1. α-cristobalite SiO2(101) with 4.9 single silanols per nm², reaction O-AlEt2* + N2O → O-AlEt(OEt)* + N2 (oxidant's insertion; following O-H* + AlEt3 → O-AlEt2* + C2H6; the grafted Al is bonded to one O and one OH of the surface), 1.63 nm² cell: r2SCAN+rVV10 top of the slab's occupied states referenced to vacuum before the step -5.91 eV, slab LUMO energy relative to vacuum before the reaction step -1.64 eV, change in the supercell dipole moment along the outward surface normal from the pre-reaction surface to the TS 0.14 e Å, q_Hirshfeld(reacting Al) at the TS 0.42 e
2. β-Si3N4(0001) with 6.0 F and 6.0 NH per nm², etch step (*N)2(*NH)SiF + HF(g) → (*N)(*NH)SiF2 + *NH (HF breaking the Si-N back bond (to *N)), 1.50 nm² cell: r2SCAN+rVV10 (remark: one edge is a state of the slab's back) highest occupied orbital energy of the initial slab on the absolute vacuum scale -6.26 eV, lowest unoccupied level of the slab relative to the vacuum level before reaction -1.67 eV
3. hydrogen-passivated Si(100)-2×1 surface with one hydrogen atom on each dimer atom, etch step (*Si)2(*SiH)Si(OH) + H2O2(g) → (*Si)(*SiH)Si(OH)2 + *Si(OH) (H2O2 breaking the Si-Si back bond), simulation cell of 1.18 nm²: r2SCAN+rVV10 (remark: its k-points omit Γ, so the gap may be too wide) highest occupied orbital energy of the initial slab on the absolute vacuum scale -5.13 eV, lowest unoccupied level of the slab relative to the vacuum level before reaction -3.48 eV, top of the slab's occupied states relative to vacuum at the end of the step, with any evolved gas removed -5.12 eV, lowest unoccupied eigenvalue of the reacted slab, referenced to the vacuum level, with no gas-phase products present -3.27 eV
4. Ge(110) with a single hydrogen atom chemisorbed on each first-layer germanium atom, etch step (*Ge)(*GeH)2GeH + I(g) → (*Ge)(*GeH)2Ge• + HI(g) (I• taking H), simulation cell of 1.36 nm²: r2SCAN+rVV10 (remark: its k-points omit Γ, so the gap may be too wide) highest occupied orbital energy of the initial slab on the absolute vacuum scale -4.97 eV, lowest unoccupied level of the slab relative to the vacuum level before reaction -2.84 eV, top of the slab's occupied states relative to vacuum at the end of the step, with any evolved gas removed -4.88 eV, lowest unoccupied eigenvalue of the reacted slab, referenced to the vacuum level, with no gas-phase products present -4.07 eV